Simulation summary

1. one Re atom on suspended single-layer 1H-MoS2 containing one Mo vacancy: rev-vdW-DF2 on r2SCAN+rVV10 geometries (remark: the same calculation in r2SCAN+rVV10 missed its lab check) energy of the lowest-energy site referenced to the adatom on the pristine sheet -11.38 eV
2. organosilicate glass (SiCOH) with CH3/Si = 2/3 (Si27C18O45H54 model), reaction Si-CH3 + NH3 → Si-NH2 + CH4 of one molecule with one Si-CH3 bond, single representative site before gas exposure, Si-C length 1.84 Å, attacked Si coordination 3 O + 1 C, leaving C coordination 3 H + 1 Si, angles at C of 109, 111 and 113 deg to the bond: r2SCAN+rVV10 (remark: the glass is a bond-switching model) net Bader charge of the silicon atom under attack 3.15 e, partial charge (Bader) on the leaving C -0.75 e
3. the gas-phase reaction In(OEt) → In + OEt: a collision-limit estimate on r2SCAN-D4//PBE0-D3(BJ) (remark: not checked against measurements; spin-orbit coupling is treated only roughly) log10 of an upper bound on the high-pressure rate constant in s⁻¹ at 200 °C -18.8, log10 of an upper bound on the high-pressure rate constant in s⁻¹ at 300 °C -12.6, log10 of an upper bound on the high-pressure rate constant in s⁻¹ at 400 °C -8.2
4. gaseous SnF3Br⁺, doublet, cation of: bromotrifluorotin: ωB97X-D3(BJ) Hirshfeld charge of the tin atom 1.03 e, net charge on each F atom from Hirshfeld population analysis -0.18 e, Hirshfeld charge of the bromine atom 0.52 e, Hirshfeld spin population ρ_spin(Sn) 0.03, Hirshfeld spin population on each F atom 0.00, Hirshfeld spin population ρ_spin(Br) 0.97
5. the gas-phase reaction SnH3(NEt2) → SnH2 + HNEt2: transition-state theory on PBE0-D3(BJ) (remark: not checked against measurements) common logarithm of the unimolecular rate coefficient in the high-pressure limit (s⁻¹), 200 °C -6.0, common logarithm of the unimolecular rate coefficient in the high-pressure limit (s⁻¹), 300 °C -2.6, common logarithm of the unimolecular rate coefficient in the high-pressure limit (s⁻¹), 400 °C -0.2
6. B2 ScZn, crystal structure from r2SCAN: PBEsol + Boltzmann transport with a constant mean free path (remark: the same calculation in r2SCAN missed its lab check; the mean Hall coefficient's sign depends on the scattering that is assumed) weak-field ordinary Hall coefficient at 295 K 1.24 ×10⁻¹⁰ m³/C
7. a-MoO3 surface (4.1 OH nm⁻²) representing the native oxide of molybdenum, tricarbonyl(trimethylenemethane)ruthenium adsorbed on a full inhibitor layer of 3-hexyne (bound by hexyne + H* → C6H11*; 2.7 per nm²), less one molecule per cell,, 1.46 nm² of surface per supercell: transition-state theory on HSE06-D3(BJ)//r2SCAN+rVV10 (remark: not checked against measurements; one patch of a glass that a learned potential made; with estimated vibrations) molecular desorption activation energy from the local Arrhenius slope at 250 °C 0.71 eV, log10(k_des/s⁻¹) for molecular desorption at 150 °C 9.1, log10(k_des/s⁻¹) for molecular desorption at 250 °C 10.8, log10(k_des/s⁻¹) for molecular desorption at 350 °C 11.8
8. Al3Cu2 (P-3m1), 0.2 at.% Cu-rich: PBEsol + dilute-defect thermodynamics (remark: the same calculation in r2SCAN missed its lab check on diffusion in compounds; a lower path may exist) Q_eff (Cu vacancy, ∥ c, 300 °C), formation plus migration 2.06 eV, effective activation energy for diffusion along c via the Al antisite-vacancy pair at 300 °C (formation + migration) 3.04 eV, effective activation energy for diffusion along c via the Cu antisite-vacancy pair at 300 °C (formation + migration) 1.43 eV, Q_eff for c-axis diffusion via divacancies at 300 °C, E_f + Em 1.40 eV, Ea,eff for Cu_i-mediated diffusion along [001] at 300 °C (formation + migration) 2.02 eV
9. V_O defect in the interface region of Si4O5N2 on Si(001), 4.7 Å into the amorphous Si4O5N2 from interface 1, total charge 0, reaction: among the atoms of Si-Si + a free H atom, a step that forms Si-H: HISS (remark: one path at one site in one model; a more direct path may be much lower; the start was held apart, and is no minimum; a doubtful saddle; no saddle lies above both ends; not checked against measurements) forward reaction barrier 0.00 eV
10. β-Si3N4(0001) termination carrying 6.0 NH2 + 6.0 NH per nm², surface N atom (bonded to 2 H and Si, and to Hf of the adsorbate; 0.1 Å above the adsorbate-free surface's top heavy atom) beside the adsorbed product of the step N-Hf(NH2)2(NEtMe)* + NH3 → N-Hf(NH2)3* + HNEtMe (earlier: Hf(NEtMe)4 binds at N-H and loses NEtMe as HNEtMe, then NH3 replaces the grafted group's NEtMe with NH2, releasing HNEtMe (twice)), surface concentration Γ = 0.67 nm⁻²: r2SCAN+rVV10 (remark: the product may have lower forms) d_min(N–H) 1.01 Å, maximum bond distance r_max(N–H) 1.02 Å, interatomic distance between bonded N and Si atoms 1.76 Å, nitrogen–hafnium bond distance to the adsorbate 2.53 Å
11. monoclinic HfO2 (P21/c), interstitial Co, charge 0, spin 1/2, about C1 symmetry, nucleus: Co with 4 O at 1.92 to 2.16 Å and 5 Hf at 2.60 to 2.75 Å, part of the defect and with the most spin: PBEsol on HSE06 geometries net spin within the atom's Voronoi cell 1.058 electrons
12. splitting of CoH(PF3)4* into CoH(PF3)3* + PF3* on the mixed aluminum/cobalt-terminated CoAl(110) surface: optB88-vdW//rev-vdW-DF2 (remark: the same calculation in rev-vdW-DF2 missed its lab check; only an estimate, as no saddle converged; a reactant or product has no intact minimum; further bonds break past the saddle) Ea from the adsorbed reactant 1.19 eV, TS energy vs. gas-phase reactant 0.46 eV
13. scission of CH3I* into CH3* and I* on the (011) face of PtSi terminated by Si (axes b < a < c): RPBE//rev-vdW-DF2 (remark: not checked against measurements) reaction energy with each species adsorbed separately -2.31 eV
14. an interstitial O2 molecule in amorphous In-Ga oxide (In:Ga = 1:1), at a site beside a void where it rests at charge 0 as a triplet O2 molecule, with O bonded to no metal, and O bonded to no metal: HISS (remark: a learned potential made the glass; not checked against measurements, and a related check on crystals missed; one site in one model) (0/2-) CTL below the CBM 0.44 eV, (0/-) CTL below the CBM 0.81 eV, (-/2-) CTL below the CBM 0.06 eV
15. Co(CO)3(NO)* → Co(CO)3* + NO* on Si/CoSi2(111) (Si-terminated substrate, 16.1 added Si/nm²), slab area 1.12 × 10⁻¹⁴ cm² per cell: rev-vdW-DF2 length of the breaking Co-N bond in the transition state 2.58 Å, magnitude of the TS imaginary frequency with the slab atoms held fixed 100 cm^-1, Bader charge on the adsorbate in the transition state (net) -1.60 e, change in forward activation energy on including zero-point energy -0.05 eV
16. GaMg (I41/a), crystal structure from r2SCAN: HSE06 + Boltzmann transport with a constant mean free path (remark: not checked against measurements) transverse Lorentz-force magnetoresistance Δρ/ρ (mean over three axes, B × MFP = 100 T nm) 3.5 %, transverse Lorentz-force magnetoresistance Δρ/ρ (mean over three axes, B × MFP = 1000 T nm) 63 %, longitudinal orbital magnetoresistance Δρ/ρ at Bℓ = 100 T nm, averaged over three axes 2.1 %, longitudinal orbital magnetoresistance Δρ/ρ at Bℓ = 1000 T nm, averaged over three axes 29 %